Computed values

Within SG4, ordered In0.25Ga0.75P0.5Sb0.5 (C2) is found to have a formation energy of -0.15 eV per atom.

SrCaLa2Cu (P4/mmm) was studied in r2SCAN+SOC, where its formation energy equals 0.08 eV per atom.

In4Al2NSb5 (Pm) was studied in PBEsol+D3(BJ) (remark: doubtful: it includes the strain energy of another functional's geometry), where its formation energy equals 0.11 eV per atom.

Within PET-MAD-S 1.6 (machine-learned potential), ordered Cs0.4Li0.6At (C2/m) (remark: doubtful: it relaxed to a cell whose proportions differ from the given one's by over 8%) is found to have a formation energy of -1.45 eV per atom.

ordered Mg0.5Zn0.5SiP2 (I-4) was studied in rVV10 (remark: doubtful: it includes the strain energy of another functional's geometry), where its formation energy equals -0.38 eV per atom.

MnVCo6Ga4 (C2/m) was studied in mBEEF (remark: doubtful: it includes the strain energy of another functional's geometry), where its formation energy equals -0.35 eV per atom.

MgPd5P (P4/mmm) was studied in MS-B86bl, where its formation energy equals -0.61 eV per atom.

Ir3ZnGa2 (P4/mmm) was studied in PET-OMat-S (machine-learned potential), where its formation energy equals -0.36 eV per atom.

Within HSE06, Zr2N (R-3m) (remark: doubtful: it includes the strain energy of another functional's geometry) is found to have a formation energy of -1.29 eV per atom.

CdZn2S2Se (Cmc21) was studied in PBEsol, where its formation energy equals -0.72 eV per atom.

Sr2RuGa (R3m) was studied in GAM, where its formation energy equals 0.10 eV per atom.

Ge5SnS4Se2 (P-3m1) was studied in PBEsol, where its formation energy equals -0.29 eV per atom.